Task: estimate the PBEsol result for the neutral As vacancy in AlB2PAs2 (Imm2) (30-atom cell).
Answer: total magnetic moment per cell 1 μB and maximum spin magnetic moment on a single atom 0.123 μB

Q: What does r2SCAN give for Re at the Mg position in rock-salt MgSe (Fm-3m) (1 in 16)?
A: The total magnetic moment per cell is 0.998 μB and the maximum spin magnetic moment on a single atom is 0.903 μB.

Task: estimate the r2SCAN result for a neutral Cl antisite on the Au site in Rb2CuAuCl6 (I4/mmm) (40-atom cell) (remark: doubtful).
Answer: total magnetic moment per cell 0.000 μB and maximum spin magnetic moment on a single atom 0.365 μB

Task: estimate the EV93 result for a neutral interstitial F atom in Cs3KAu2P2 (Pm) (32-atom cell).
Answer: total magnetic moment per cell 0.915 μB and maximum spin magnetic moment on a single atom 0.156 μB

Q: What does PBEsol give for a neutral In-on-P antisite (site 1 of 5) in In8P5As3 (P3m1) (48-atom cell) (remark: doubtful: the moment doesn't fit the electron count, so bands are partly filled on this k-mesh)?
A: The total magnetic moment per cell is 1.556 μB and the maximum spin magnetic moment on a single atom is 0.198 μB.

Task: estimate the r2SCAN result for Lu at the Nb position in zeta-Nb2O5 (1 in 8).
Answer: total magnetic moment per cell 2 μB and maximum spin magnetic moment on a single atom 0.725 μB

Task: estimate the HLE16 result for Te substituting for I (site 1 of 2) in BaSrTl2I6 (R3) (8.33% Te).
Answer: total magnetic moment per cell 1.01 μB and maximum spin magnetic moment on a single atom 0.480 μB

Q: What does r2SCAN+rVV10 give for V substituting for Sn in Ag2FeSnSe4 (Pmn21) (1 in 4)?
A: The total magnetic moment per cell is 1 μB and the maximum spin magnetic moment on a single atom is 3.401 μB.